| compound | symmetry | case | functional | result |
|---|---|---|---|---|
| beta-As2Te3 | R-3m | - | r²SCAN | net moment 0.0 μB/atom |
| monoclinic KGeBrF2 | P21/m, #11 | - | perturbation theory for the dielectric response (r²SCAN) | electronic permittivity behind the polarons 2.90 |
| orthorhombic Pt2BaRa | Amm2, #38 | - | r²SCAN | net moment 0.0 μB/atom |
| cubic AlGaRuLi | F-43m, #216 | - | PBE | volume 14 Å³/atom |
| Li2TiBr6 | P-31m | gap: HSE06, wavelength: 589, thickness: 500 | r²SCAN+rVV10 | computed Kane energy of the transition across the least direct gap 0.35 eV |
| monoclinic NbBe7O9F | P2, #3 | - | at 0 K, r²SCAN | largest clamped Pockels coefficient r 34.73 pm/V; clamped n³r in the best direction 272.0 pm/V; largest clamped n³r over the permittivity along the field 15.99 pm/V |
| monoclinic BaPbC2O6 | Pm, #6 | - | r²SCAN | electronic permittivity by r2SCAN 3.16 |
| tetragonal Mn2Sm4Sb3O4 | I4/mmm, #139 | - | r²SCAN | energy of formation -2.3 eV/atom |
| monoclinic MgNaPO4 | Pc, #7 | - | r²SCAN+rVV10 | density 2.43 g/cm³; cohesive energy 5.25 eV/atom |
| rhombohedral SnPt2Mg2Sb | R3m, #160 | - | r²SCAN | net moment 0.0 μB/atom |
| rhombohedral Ti4CaCN4 | R-3m, #166 | - | r²SCAN | density 4.80 g/cm³; cohesive energy 6.39 eV/atom; states at Fermi level 0.287 per eV per atom |
| rhombohedral Ag3KRb2As2 | R-3m, #166 | - | r²SCAN+rVV10 | volume 29 Å³/atom |
| cubic CaSiH6 | F-43m, #216 | - | r²SCAN+rVV10 | computed band gap 2.2 eV |
| monoclinic Tl5Cs3 | C2/c, #15 | - | r²SCAN+rVV10 | volume 42 Å³/atom |
| KSrTa2O6 | P4/mmm | - | r²SCAN | computed band gap 0.0 eV |
| orthorhombic IrBaB | Cmce, #64 | - | r²SCAN | volume 21 Å³/atom |